Calculated properties

| compound | case | functional | alloy formation energy referenced to the corresponding InI and TlI sheets [meV/atom] |
|---|---|---|---|
| Tl5InI6 | two-dimensional structure | DFT-LDA | 0.207 |